## gaseous Zr(NHMe)(NMe2)3, name: tris(dimethylamido)(methylamido)zirconium
ωB97M-V without VV10//ωB97X-D3(BJ) results
remark: not checked against measurements
isotropic static electronic polarizability: 25.8 Å^3

## gaseous La(OH)(OEt)2, name: diethoxo(hydroxo)lanthanum
ωB97M-V without VV10//ωB97X-D3(BJ) results
remark: not checked against measurements
isotropic static electronic polarizability: 16.1 Å^3

## gaseous SiF3(iPr-amd), name: (N,N'-diisopropylacetamidinato)trifluorosilane
ωB97M-V without VV10//ωB97X-D3(BJ) results
remark: not checked against measurements
isotropic static electronic polarizability: 20.2 Å^3

## gaseous MnCp(C2Me2)(CO), name: (2-butyne)(carbonyl)(cyclopentadienyl)manganese
ωB97M-V without VV10//ωB97X-D3(BJ) results
remark: not checked against measurements; a ground state's spin is unsure
isotropic static electronic polarizability: 21.4 Å^3

## gaseous Cr(C2H4)(CO)4, name: tetracarbonyl(ethylene)chromium
ωB97M-V without VV10//ωB97X-D3(BJ) results
remark: not checked against measurements
isotropic static electronic polarizability: 18.0 Å^3

## gaseous NbCl5(PMe3), name: pentachloro(trimethylphosphine)niobium
ωB97M-V without VV10//ωB97X-D3(BJ) results
remark: not checked against measurements
isotropic static electronic polarizability: 27.5 Å^3

## gaseous LaCl2(NiPr2), name: dichloro(diisopropylamido)lanthanum
ωB97M-V without VV10//ωB97X-D3(BJ) results
remark: not checked against measurements
isotropic static electronic polarizability: 23.2 Å^3

## gaseous NbF5(SMe2), name: (dimethyl sulfide)pentafluoroniobium
ωB97M-V without VV10//ωB97X-D3(BJ) results
remark: not checked against measurements
isotropic static electronic polarizability: 13.2 Å^3